Calculated properties

- In$_4$Sb$_3$Se [I$\bar{4}$2m], (102) surface plane: DFT (r2SCAN) (remark: on (102), next to In and Sb) energy of dissociatively adsorbed H$_2$ with adjacent fragments, using the r²SCAN functional 0.55 eV